Compound	Space group	System	Method	Remark	Result
reaction HBr* → Br* + H* on Si-terminated C54-TiSi2(111) precovered with 8.8 Br per nm²	-	lateral cell area: 1.36 nm²	optB88-vdW//rev-vdW-DF2	the same calculation in rev-vdW-DF2 missed its lab check on clean surfaces' barriers; the surface itself rearranges; an adsorbed state may be short-lived; the layer has a lower arrangement that the search missed; the layer rearranges into a higher form than its reference, and a lower one may exist; the search may have missed a lower arrangement of the layer; may include a further rebuilding of the surface; the layer is metastable	activation energy from the adsorbed reactant 0.95 eV
β-Si3N4	P63/m, no. 176	N vacancy neighboring antisite Si on the N sublattice, charge +1, C1 symmetry, atom: the defect's Si, with 1 N and 3 Si as neighbours	r²SCAN	-	on-site force constant along the stiffest axis (all other atoms fixed) 29.1 eV/Å²; on-site force constant along the intermediate principal axis (all other atoms fixed) 27.9 eV/Å²; self-force constant along the softest principal axis with the rest of the lattice frozen 12.6 eV/Å²
hydroxylated m-ZrO2(-111), bridging OH coverage 4.5 nm⁻²	-	reaction O-H* + Hf(NMe2)4 → O-Hf(NMe2)3* + HNMe2 (Hf(NMe2)4 = tetrakis(dimethylamido)hafnium) at a full inhibitor layer of butylphosphonic acid (bound by BuPO3H2 + OH* → PC4H10O3* + H2O; 4.5 per nm²), less one molecule per cell,, slab cell with a surface area of 1.33 nm²	r2SCAN+rVV10	an unconfirmed saddle; the reference layer relaxed to a lower form	dTS(H–N), reacting atoms 1.37 Å; dTS(Hf–O), reacting atoms 4.15 Å; dTS(O–H), reacting atoms 1.20 Å; dTS(Hf–N), reacting atoms 2.16 Å
ZrO2 (polar orthorhombic Pca2₁) doped with Fe on 6.25% of the cation sublattice and charge-balanced by vacancies on 1.56% of O sites	-	fully relaxed, single Zr30Fe2O63 SQS	PBEsol	-	mean static dielectric constant at fixed strain 28.0; εa at fixed strain (static, long axis) 23.4; static relative permittivity εr along the b axis at constant strain 29.5; static dielectric constant along the polar c axis at fixed strain 30.9
gas-phase reaction Mo(iPr)F5 → MoF5 + iPr	-	-	PBE0-D3(BJ)	-	initial-state Mo-C bond length for the ligand that is lost 2.154 Å; summed Wiberg-Mayer bond order to the departing ligand 0.81; inverse compliance constant of the breaking bond 131 N/m; sum of Bader atomic charges over the leaving ligand in the reactant 0.04 e; De to unrelaxed fragments 219 kJ mol⁻¹
the gas-phase dissociative ionization e⁻ + ZnCl(OMe) → ZnCl + OCH3⁺ (rearranged) + 2 e⁻	-	-	ωB97M-V//ωB97X-D3(BJ)	not checked against measurements	0 K thermochemical threshold energy 10.60 eV
amorphous oxide with a metal composition of In:Ga:Zn = 4:2:3	-	O atom (bonded to 2 In and 2 Zn; 3.82 Å from the defect) at interstitial H (charge +1; as a hydroxyl; nearest metals Zn at 2.3 Å, Zn at 2.4 Å, In at 2.7 Å, In at 2.8 Å and Ga at 2.9 Å)	HSE06 on r2SCAN geometries	such values missed their lab check; a learned potential made the glass; the structure isn't a minimum in HSE06; includes a lasting rearrangement of the glass	oxygen-17 quadrupolar coupling C_Q 1.58 MHz
Zr-doped wurtzite AlN with Zr on 6.25% of cation sites and charge-compensating vacancies on 2.08% of cation sites	-	fully relaxed, single Al44Zr3N48 SQS	LDA	-	open-circuit LA velocity along c, vL^D 9.98 km/s
clean GaAs(110) surface	-	reaction Si (adatom) + Ga (top layer) → Si (top layer) + Ga (adatom) (incorporation of an adatom), lateral cell area of 1.35 nm²	r2SCAN+rVV10	not checked against measurements	ΔE of incorporation (negative = energetically favorable) -0.80 eV
gas-phase dissociation InMe2(NH3) → InMe(NH3) + CH3	-	-	r2SCAN-D4//ωB97X-D3(BJ)	not checked against measurements	dissociation energy at 0 K 1.23 eV
[1-10]-axis Σ11 (113) symmetric tilt CSL boundary with aluminum solute atoms in body-centred cubic molybdenum	-	dopant on Mo site, 1.01 dopant atoms/nm²	LAK + Landauer transport	the same calculation in r2SCAN missed its lab check on pure metals' clean boundaries; may not be converged	RA_doped − RA_clean 0.022 fΩ m²; Sharvin-corrected specific resistance 0.932 fΩ m²; mean electron reflectivity 52.3 %; areal Landauer conductance 0.5608 ×10¹⁵ S/m²
GaN	-	Y-on-Ga substitution, 1 × 10²⁰ neutral defects per cubic centimeter	r2SCAN + T-matrix and Boltzmann transport	this method missed its lab check	mean inverse phonon lifetime at 1 THz from the defect mass difference alone 0.0035 ns⁻¹; mean inverse phonon lifetime at 1.5 THz from the defect mass difference alone 0.019 ns⁻¹; mean inverse phonon lifetime at 2 THz from the defect mass difference alone 0.067 ns⁻¹; mean inverse phonon lifetime at 3 THz from the defect mass difference alone 0.49 ns⁻¹; mean inverse phonon lifetime at 4 THz from the defect mass difference alone 3.7 ns⁻¹; mean inverse phonon lifetime at 6 THz from the defect mass difference alone 7.0 ns⁻¹
BiBa2	I4/mmm, no. 139	after r2SCAN structural relaxation	HSE06 + Boltzmann transport with a constant relaxation time	the same calculation in r2SCAN missed its lab check on Hall coefficients for a constant mean free path; without dispersion, so weakly bound layers or chains may lie too far apart; the mean Hall coefficient's sign depends on the scattering that is assumed; so anisotropic that a polycrystal's value can lie far from the mean	ordinary RH at 295 K (H ∥ a, low-field limit, negative if electron-like) 28.3 ×10⁻¹⁰ m³/C; weak-field ordinary Hall constant at 295 K for a c-axis field (positive if hole-like) -2.33 ×10⁻¹⁰ m³/C; orientationally averaged weak-field ordinary Hall coefficient at 295 K 18.1 ×10⁻¹⁰ m³/C
wurtzite Al0.67Sc0.33N with 16.7% La on the cation sublattice	-	(0001) film, -1% epitaxial strain, one Al24Sc16La8N48 SQS supercell, single-domain state	r²SCAN	not checked against measurements	stress-form piezoelectric constant (e33) 1.80 C m⁻²; stress-form piezoelectric constant (e31) -0.74 C m⁻²; stress-form piezoelectric constant (e15) -0.57 C m⁻²; effective piezoelectric stress coefficient e31,f of a clamped film -1.73 C m⁻²
Cu	Fm-3m	cleavage through a sheet of interstitial He in the (111) plane, 4.52 He per nm² or 1 per 4 primitive cells of the plane, neutral cell, cut between atomic planes 2.06 Å apart, with He on the relaxed surface after cleaving	r²SCAN	-	partial charge on helium from Bader analysis 0.00 e; shortest helium-copper distance 3.768 Å
RuH(PF2)(PF3)(a) → Ru(PF2)(PF3)(a) + H(a) on the Ru(0001) facet	-	-	rev-vdW-DF2	this method puts whole depositions too far uphill	reaction energy with each species adsorbed separately -0.20 eV